## ZnCdHgS3 (space group Cc)
vdW-DF3-opt1 results
remark: doubtful: it includes the strain energy of another functional's geometry
energy of mixing from Cd2HgS3 and Zn2HgS3 in the Cmc21 structure: 0.829 meV/atom